Within r2SCAN meta-GGA, the (100) surface of β-Ga2O3 (C2/m) is found to have a H2O adsorption energy at a metal or metalloid cation site of -0.65 eV, a NH3 adsorption energy at a metal or metalloid cation site of -0.82 eV and an adsorption energy difference (H2O minus NH3) at a metal or metalloid cation site of 0.17 eV.
Within r2SCAN+U, the (100) surface of CrTiSbO6 (Cmm2) (on: cation) is found to have a H2O adsorption energy at a metal or metalloid cation site of -1.40 eV, a NH3 adsorption energy at a metal or metalloid cation site of -1.80 eV and an adsorption energy difference (H2O minus NH3) at a metal or metalloid cation site of 0.40 eV.
The (110) surface of Ti4W6O25 (Cmcm) (on: cation) was studied in r2SCAN meta-GGA, where its H2O adsorption energy at a metal or metalloid cation site equals -1.37 eV, its NH3 adsorption energy at a metal or metalloid cation site equals -1.98 eV and its adsorption energy difference (H2O minus NH3) at a metal or metalloid cation site equals 0.61 eV.
The (011) surface of ZrTi7O16 (C2/m) (on: cation) was studied in r2SCAN meta-GGA, where its H2O adsorption energy at a metal or metalloid cation site equals -0.93 eV, its NH3 adsorption energy at a metal or metalloid cation site equals -1.18 eV and its adsorption energy difference (H2O minus NH3) at a metal or metalloid cation site equals 0.25 eV.
Within r2SCAN+U, the (0001) surface of Zn2Ni3O8 (R-3m) (on: cation) is found to have a H2O adsorption energy at a metal or metalloid cation site of -0.82 eV, a NH3 adsorption energy at a metal or metalloid cation site of -1.19 eV and an adsorption energy difference (H2O minus NH3) at a metal or metalloid cation site of 0.37 eV.
The (10-1) surface of two-layer pseudowollastonite (CaSiO3) (C2/c) was studied in r2SCAN meta-GGA (remark: with the H2O split), where its H2O adsorption energy at a metal or metalloid cation site equals -1.26 eV and its adsorption energy difference (H2O minus NH3) at a metal or metalloid cation site equals -0.29 eV.
Within r2SCAN meta-GGA, the (112) surface of Ba5Cu2Cr2O7Te2 (I4/mmm) (on: cation) (remark: with the H2O split) is found to have a H2O adsorption energy at a metal or metalloid cation site of -2.52 eV and an adsorption energy difference (CO minus H2O) at a metal or metalloid cation site of 1.35 eV.
The (20-1) surface of NiTi7O16 (P21/m) (on: cation) was studied in r2SCAN+U, where its H2O adsorption energy at a metal or metalloid cation site equals -1.05 eV.
Within r2SCAN+U, the (2-11) surface of MgV3O6 (P1) is found to have a H2O adsorption energy at a metal or metalloid cation site of -1.28 eV, a NH3 adsorption energy at a metal or metalloid cation site of -1.18 eV and an adsorption energy difference (H2O minus NH3) at a metal or metalloid cation site of -0.10 eV.
Within r2SCAN+U, the (11-20) surface of Li2ZnMo2O8 (R3) (on: cation) is found to have a H2O adsorption energy at a metal or metalloid cation site of -1.66 eV, a NH3 adsorption energy at a metal or metalloid cation site of -2.16 eV and an adsorption energy difference (H2O minus NH3) at a metal or metalloid cation site of 0.50 eV.
Within r2SCAN+U, the (100) surface of Sr2CuNi2V3O12 (C2/c) (on: cation) (remark: with the H2O split) is found to have a H2O adsorption energy at a metal or metalloid cation site of -2.52 eV and an adsorption energy difference (CO minus H2O) at a metal or metalloid cation site of 1.35 eV.
Within r2SCAN meta-GGA, the (001) surface of Na3CuNb2Sb2O12 (P-1) is found to have a H2O adsorption energy at a metal or metalloid cation site of -0.64 eV, a CO adsorption energy at a metal or metalloid cation site of -0.21 eV and an adsorption energy difference (CO minus H2O) at a metal or metalloid cation site of 0.43 eV.
Within r2SCAN meta-GGA, the (010) surface of Bi9AuNb4W4O36 (Pm) (on: cation) is found to have a H2O adsorption energy at a metal or metalloid cation site of -0.87 eV, a NH3 adsorption energy at a metal or metalloid cation site of -0.98 eV and an adsorption energy difference (H2O minus NH3) at a metal or metalloid cation site of 0.11 eV.
Within r2SCAN meta-GGA, the (20-1) surface of Al4SnO8 (C2/m) (on: cation) is found to have a H2O adsorption energy at a metal or metalloid cation site of -0.91 eV, a NH3 adsorption energy at a metal or metalloid cation site of -1.19 eV and an adsorption energy difference (H2O minus NH3) at a metal or metalloid cation site of 0.28 eV.
The (010) surface of PtHf7V8W4O48 (P1) was studied in r2SCAN meta-GGA, where its H2O adsorption energy at a metal or metalloid cation site equals -1.15 eV, its NH3 adsorption energy at a metal or metalloid cation site equals -1.49 eV and its adsorption energy difference (H2O minus NH3) at a metal or metalloid cation site equals 0.34 eV.
Within r2SCAN meta-GGA, the (100) surface of lutetium arsenate (I41/amd) (on: cation) is found to have a H2O adsorption energy at a metal or metalloid cation site of -0.96 eV, a NH3 adsorption energy at a metal or metalloid cation site of -1.10 eV and an adsorption energy difference (H2O minus NH3) at a metal or metalloid cation site of 0.14 eV.